According to r²SCAN, a (10-10)-oriented surface of C14 Laves phase GdOs2 (4.6 Å film) has a work function of 3.06 eV.
According to SevenNet-0 (machine-learned potential), a (101)-oriented surface of Ti2MoGe2 (P4/mbm) (12.3 Å film) has a surface energy of 1.76 J/m².
At the r²SCAN level, the Pt_{Ni} defect in ScRh2Ni (P4/mmm) (1 in 8) shows a lattice constant a of 3.915 Å, a lattice constant c of 3.698 Å, a mean distance from the doped site to its 12 nearest neighbours of 2.754 Å and a change in volume per atom of 1.047 %.
At the r²SCAN level, the (10-10) surface of Fe2Rh3Cu (P-3m1) (10.8 Å film) shows a surface energy of 2.36 J/m².
At the r2SCAN+rVV10 level, the neutral Ir_{W} defect in W6IrCo (Pm-3) (32-atom cell) shows a density of states within about 0.4 eV of the Fermi level of 0.836 states/eV per atom, a spin polarisation near the Fermi level of -7.58 %, a net spin moment of the cell of 9.788 μB and a largest spin moment on one atom of 1.717 μB.
At the LDA level, the Fe_{Si} defect in D88 pentatitanium trisilicide (1 in 12) shows a density of states within about 0.4 eV of the Fermi level of 0.822 states/eV per atom.
At the HSE06 level, the neutral Sb_{Sc} defect in SrScSb (I4/mmm) (30-atom cell) shows a density of states within about 0.4 eV of the Fermi level of 0.524 states/eV per atom.
At the SevenNet-0 (machine-learned potential) level, Rb2PdO2 (Cmc21) shows a formation energy of -0.94 eV per atom.
According to PBEsol, TaPd5Ag2 (Fmmm) has a density of states within about 0.4 eV of the Fermi level of 0.437 states/eV per atom.
According to SG4, Y2Pd2Cu3 (C2/m) (remark: doubtful: it includes the strain energy of another functional's geometry) has a formation energy of -0.47 eV per atom.
According to r²SCAN, a (110)-oriented surface of L10 FeNi (P4/mmm) (3.5 Å film) has a density of states within about 0.2 eV of the Fermi level of 0.895 states/eV per atom, a spin polarisation near the Fermi level of -68.83 % and a largest spin moment on one atom of 3.089 μB.
At the HSE06 level, a (100)-oriented surface of Sr2CaZn9 (C2/m) (13.5 Å film) (remark: doubtful: it includes the strain energy of another functional's geometry) shows a surface energy of 0.63 J/m².
According to OFR2, the neutral Nb_{Ti} defect in TiNbCSn (P-3m1) (32-atom cell, from the pure elements) (remark: doubtful: it includes the strain energy of another functional's geometry) has a formation energy of 0.59 eV.
According to r2SCAN+SOC, a (110)-oriented surface of Hf2PdCu (P4/mmm) (4.6 Å film) (remark: doubtful: it includes the strain energy of another functional's geometry) has a surface energy of 1.81 J/m².
According to HSE06, CaZnW2O8 (I-4) has a density of 6.873 g/cm³, a mean distance to the nearest neighbour of 1.885 Å, a lattice constant a of 5.146 Å, a lattice constant c of 10.97 Å, a mean distance from Ca to its 8 nearest neighbours of 2.409 Å and a mean distance from Zn to its 8 nearest neighbours of 2.337 Å.
According to HSE06, BaSr2In3Sn3H3 (R3) has an energy of mixing from BaInSnH and SrInSnH in the P3m1 structure of 0.176 meV/atom.